crystal, symmetry, case, theory, remark, defect formation energy [eV]
Ti₄Co₇Ge₃Si₃, R3m, "neutral antisite Ge on the Co sublattice (6-fold site), 34-atom supercell, referenced to the pure elements", GGA-PBEsol, -, 4.34
MgRh₆Si₄, P6̄m2, "neutral vacant Rh site (4-fold site), 33-atom supercell, referenced to the pure elements", optB86b-vdW, doubtful: it includes the strain energy of another functional's geometry, 1.81
W₃Ru₃Pt₂, Pmmm, "neutral antisite Ru on the W sublattice (next to 4 Pt, 4 Ru and 4 W), 32-atom supercell, referenced to the pure elements", r²SCAN+SOC, doubtful: it includes the strain energy of another functional's geometry, -0.09
Ti₄Nb₄Rh, I4/mmm, "neutral antisite Nb on the Ti sublattice, 27-atom supercell, referenced to the pure elements", HSE, doubtful: it includes the strain energy of another functional's geometry, -0.04
Mg₁₄InBi, P6̄m2, "neutral In self-interstitial, 48-atom supercell, referenced to the pure elements", GGA-PBEsol, doubtful, 1.55
LaPd4Zn, Cmmm, "neutral La interstitial, 36-atom cell, from the pure elements", optPBE-vdW, doubtful: it includes the strain energy of another functional's geometry, 1.67
Hf2TaAu, P4/mmm, "neutral Au-on-Ta antisite, 32-atom cell, from the pure elements", vdW-DF3-opt1, doubtful: it includes the strain energy of another functional's geometry, -0.71
ZrTiTa₂Si₈, Amm2, "neutral vacant Si site (next to 4 Si, 2 Ta and 2 Ti), 36-atom supercell, referenced to the pure elements", HSE, doubtful: it includes the strain energy of another functional's geometry, 0.46